The recoil ejection of HF from the surface of α-cristobalite SiO2(101) with 4.9 F per nm², after adding 4.9 HF per nm² (kick along the outward normal to the group HF as a whole, which has no covalent bonds to the surface and whose F lies 1.21 Å below the highest atom, 1.63 nm² cell at 0 K, one trajectory after a recoil of 1.106 eV) was studied in r²SCAN molecular dynamics (remark: may be off, as the trajectory didn't conserve energy well), where its force pulling the HF fragment back toward the surface at 16.3 fs equals 0.16 eV/Å, its force pulling the HF fragment back toward the surface at 32.8 fs equals 0.24 eV/Å, its force pulling the HF fragment back toward the surface at 49.3 fs equals 0.39 eV/Å, its force pulling the HF fragment back toward the surface at 68.8 fs equals 0.39 eV/Å, its force pulling the HF fragment back toward the surface at 92.8 fs equals 0.29 eV/Å and its force pulling the HF fragment back toward the surface at 119.8 fs equals 0.20 eV/Å.